Simulation summary

According to r2SCAN+rVV10, the band of the B-O stretch of O bonded to B and Si (mixed with the symmetric B-O stretch of OH bonded to B; one mode per cell) at the reacting site before the step B-O-H* + HfCl4 → B-O-HfCl3* + HCl (earlier: BCl3 binds at O-H and loses Cl as HCl, then H2O replaces the grafted group's Cl with OH, releasing HCl (twice)) on OH-terminated α-cristobalite SiO<sub>2</sub>(101) with 4.9 single Si-OH groups per nm² (1.6 nm² cell) (remark: such values missed their lab check in r2SCAN+rVV10) has a harmonic normal-mode frequency of 1428 cm^-1 and a ν̃_harm with H replaced by ²H of 1409 cm^-1.